DFT (PBE) run on Ti3W4 in #69, ε_[001] = -0.8%, uniaxial finished: longest Ti–neighbour distance in the first coordination sphere = 3.353 angstrom, average transverse strain = 0.259 %
DFT (PBE) run on TiWRu3Ni3 in #25 finished: longest Ti–neighbour distance in the first coordination sphere = 2.711 angstrom
DFT (PBEsol) run on Ti2N2O in #36, ε_[100] = -1%, uniaxial finished: longest Ti–neighbour distance in the first coordination sphere = 1.913 angstrom, average transverse strain = 0.443 %
r2SCAN meta-GGA run on ZrTaTi6Si8 in #25 finished: longest Ti–neighbour distance in the first coordination sphere = 3.060 angstrom
DFT (PBEsol) run on Ti2SiGe in #47 finished: longest Ti–neighbour distance in the first coordination sphere = 2.877 angstrom
DFT (PBE) run on C54-TiSi2, ε_biax = +1.2% in the (001) plane finished: longest Ti–neighbour distance in the first coordination sphere = 2.815 angstrom, out-of-plane strain normal to (001) = -0.381 %
r2SCAN meta-GGA run on Hf3TiN4 in #25, ε_[001] = -1.5%, uniaxial finished: longest Ti–neighbour distance in the first coordination sphere = 2.213 angstrom, average transverse strain = 0.324 %
DFT (PBEsol) run on Ti2TaVO8 in #25 finished: longest Ti–neighbour distance in the first coordination sphere = 1.985 angstrom
DFT (PBEsol) run on Ti2TaNbW4 in #10, ε_[100] = +0.75%, uniaxial finished: longest Ti–neighbour distance in the first coordination sphere = 2.791 angstrom, average transverse strain = -0.268 %
DFT (PBEsol) run on TiB in Pnma, -2% biaxial strain in the (001) plane finished: longest Ti–neighbour distance in the first coordination sphere = 2.543 angstrom, out-of-plane strain normal to (001) = 0.851 %
DFT (PBEsol) run on TiSiN2O in #9, ε_[001] = -1%, uniaxial finished: longest Ti–neighbour distance in the first coordination sphere = 1.921 angstrom, average transverse strain = 0.274 %
DFT (PBE) run on Ti2MoVSi4 in #25, ε_biax = -1.5% in the (010) plane finished: longest Ti–neighbour distance in the first coordination sphere = 2.894 angstrom, out-of-plane strain normal to (010) = 1.037 %